Simulation summary

compound, space group, system, theory, remark, formation energy [eV]
SiGe, "P63mc, #186", "neutral Li_i defect, 32-site supercell, μ_Si at the Si-rich limit", PBEsol, -, 0.1
BaSr3F8, Pm-3m, "neutral H interstitial, 24-atom cell, from the pure elements", PBE, -, 2.4
WPt, P4/mmm, "neutral Pt vacancy, 32-atom cell, W-rich", PET-MAD-S 1.6 (machine-learned potential), -, 2.9
WAl5, "P6322, #182", "neutral V_W defect, 36-site supercell, μ_Al at the Al-rich limit", revPBE, doubtful: it includes the strain energy of another functional's geometry, 1.7
HfZrGe2O8, I-4, "neutral Ge vacancy (site 1 of 2), 24-atom cell, from the pure elements", PBEsol, -, 11.3
W3MoSi8, "Cmmm, #65", "neutral V_W defect (site 2 of 2), 36-site supercell, all Δμ = 0 relative to the elemental phases", PBE, -, 3.0
TiN, "I4/mmm, #139", "neutral V_N defect, (001) biaxial strain ε = +0.75%, 54-atom cell, Ti-rich limit", PBEsol, -, -1.0
tetragonal TlInTe2, -, "neutral Te_i defect, 32-site supercell, all Δμ = 0 relative to the elemental phases", r2SCAN, -, 1.7
LiInO2, I41/amd, "neutral Li-on-In antisite, under +1.2% of biaxial strain in the (001) plane, 32-atom cell, from the pure elements", PBE, doubtful: it includes the strain energy of another functional's geometry, 2.8
m-ZrO2, -, "neutral V_O defect (3-fold site), 24-site supercell, μ_O at the O-rich limit", SevenNet-l3i5 (machine-learned potential), -, 6.4
RuNi, "R-3m, #166", "neutral Ni_Ru defect, 32-site supercell, μ_Ru at the Ru-rich limit", LDA, -, -0.7
ZrSnS2Te2, P3m1, "neutral Sn-on-S antisite (next to 3 Zr), 24-atom cell, from the pure elements", PBE+D3(BJ), -, 2.7
CsK3Cl4, Pm-3m, "neutral Cl vacancy (next to 6 K), 32-atom cell, from the pure elements", MACE-MPA-0+D3(BJ) (machine-learned potential), -, 4.4
V2AlC MAX phase, "P63/mmc, #194", "neutral Vac_V defect, 32-site supercell, all Δμ = 0 relative to the elemental phases", PBEsol, -, 4.0
Ga2AlN3, "P63mc, #186", "neutral Li_i defect, 48-site supercell, all Δμ = 0 relative to the elemental phases", revPBE, doubtful: it includes the strain energy of another functional's geometry, 3.3
ThOSe, P4/nmm, "neutral Se vacancy, 24-atom cell, from the pure elements", LDA, doubtful: it includes the strain energy of another functional's geometry, 4.2